Simulation summary

compound & symmetry & case & functional & remark & result \\
\hline
ScRhGaAl4 & P4/mmm & neutral Ga interstitial, 28-atom cell, from the pure elements & DFT-HSE06 & doubtful: it includes the strain energy of another functional's geometry & formation energy 2.11 eV \\
kyanite (Al2SiO5) & P-1 & Cu substituting for Si (site 2 of 2), 1 in 8 & MS-PBEl & doubtful: it includes the strain energy of another functional's geometry & substitution energy 9.71 eV \\
Mg2HgHf3Ti3Ag3 & Cmm2 & - & DFT-HSE06 & - & formation enthalpy -0.09 eV atom⁻¹ \\
IrNi4Sc5 & P4/mmm & - & MACE-MPA-0 (machine-learned potential) & - & formation enthalpy -0.61 eV atom⁻¹ \\
Al4As5In3P2 & P1 & Se_P (site 2 of 2), 1-in-4 replacement & DFT-HSE06 & - & calculated widest gap in the density of states around EF 1.706 eV; calculated HOMO-LUMO energy gap ΔEHL 0.000 eV \\
Al3Cu2Pt3 & P4mm & v_Al[0] (next to 4 Al, 4 Cu and 4 Pt), 32-atom simulation cell, with respect to the elemental phases & DFT-r2SCAN & - & formation energy 1.58 eV \\
Ba5Sr4 & I4/mmm & v_Ba[0] (next to 8 Ba), Ba-rich environment, 27 atoms per supercell & DFT-HSE06 & doubtful: it includes the strain energy of another functional's geometry & formation energy 0.90 eV \\
Zr3TiO8 & Cmmm & (100) surface, 10.1 Å film & DFT (LDA) & doubtful: it includes the strain energy of another functional's geometry & γ_surf 1.24 J m⁻² \\
Ag2SrTe2 & C2/c & (001) facet, 10.1 Å thick film & optPBE-vdW & - & calculated direct gap Eg,dir 1.493 eV \\
Ca4GeTe3S2 & P1 & - & DFT-HSE06 & - & calculated band gap Eg 2.44 eV \\
AgAuBa2Sb2 & P-6m2 & v_Au[0], 24-atom supercell & rSCAN & - & mean density of states in a window of roughly ±0.4 eV centred on EF 0.192 states/eV per atom \\
IrNi5 & P-62m & (10-10) facet, 15.0 Å thick film & DFT-HSE06 & doubtful & vacuum work function 4.02 eV \\